Computed values

formula & symmetry & theory & remark & formation energy [eV/atom] \\
\hline
KRhGeS$_4$ & Imma, orthorhombic & r2SCAN & - & -0.54 \\
C$_4$H$_9$PO$_4$Se & Pc, monoclinic & optB88-vdW & doubtful: it includes the strain energy of another functional's geometry & -0.44 \\
Y$_3$Ni$_4$Sn$_4$ & Immm, orthorhombic & MACE-MPA-0 (machine-learned potential) & - & -0.59 \\
TaIr$_7$ & Fm$\bar{3}$m, cubic & HSE06 & doubtful: it includes the strain energy of another functional's geometry & -0.41 \\